We ran LDA (VWN) on Co2NiFe [I4/mmm, tetragonal] and found that its density of states within about 0.2 eV of the Fermi energy is 1.056 states/eV per atom, its Fermi velocity averaged over the Fermi surface is 2.901 10⁵ m/s, its spin polarization around the Fermi energy is -54.49 % and its highest spin magnetic moment among all atomic sites is 2.460 μB.
We ran mBJ on Lu2ScAlO6 [I4/m, tetragonal] (under an applied pressure of 8 GPa) (remark: doubtful) and found that its hole effective mass mh* harmonically averaged over directions is 1.553 m₀.
When HfPtSi2 [Pmn21, orthorhombic] is calculated with WC, the density of states within about 0.2 eV of the Fermi energy is 0.289 states/eV per atom.
When marcasite-type FeSe2 [Pnnm] (+2% biaxial strain in the (010) plane) is calculated with SevenNet-l3i5 (machine-learned potential), the softest optical mode frequency at q = 0 (negative if unstable) is 122.5 cm⁻¹.
We ran PBE on WO3 (tungsten(VI) oxide) [P4/nmm, tetragonal] (remark: doubtful) and found that its electron effective mass m* is 0.25 m₀. As measured, WO3 (P21/c) has an electron mass of 0.9 m_e (298 K, approximate value).
When BiTaTe4 [P2/m] is calculated with PET-OMat-S (machine-learned potential) (remark: doubtful: it includes the strain energy of another functional's geometry), the E_form is -0.17 eV atom⁻¹.
We ran r2SCAN on Sn2SeTe [P4/mmm, tetragonal] (lattice fixed to that of Ge2SeTe) and found that its softest optical mode frequency at q = 0 (negative if unstable) is 33.40 cm⁻¹.
We ran PBEsol on NaSb [P21/c] (-2.4% biaxial strain in the (100) plane, other dimensions held) and found that its electron effective mass m* is 0.24 m₀.
When Ga3Al3NAs5 [Pm] (-1.2% uniaxial strain along [001]) is calculated with PET-MAD-S 1.6 (machine-learned potential), the strain energy is 1.252 meV/atom and the axial stress under uniaxial loading (tensile positive) is -1.609 GPa.
We ran WC on LuAlZrO5 [Amm2, orthorhombic] (under an applied pressure of 6 GPa) and found that its electron effective mass m* is 0.67 m₀.
When InB2N3 [Cmc21, orthorhombic] is calculated with PBEsol, the bulk modulus K is 263 GPa.
When HfWO4 [Pmn21, orthorhombic] (+2.4% biaxial strain parallel to (001)) is calculated with WC, the density of states within about 0.4 eV of the Fermi energy is 0.404 states/eV per atom, the strain energy is 10.08 meV/atom and the average in-plane normal stress (+ tensile, − compressive) is 5.584 GPa.